formula	symmetry	case	method	remark	formation energy [eV]
C7 Ge1 Si7 Sn1	Cm	neutral germanium-on-silicon antisite defect (Ge_Si) (site 5 of 7), 48-atom host supercell, chemical potentials taken from the elemental phases	SG4	doubtful: it includes the strain energy of another functional's geometry	1.04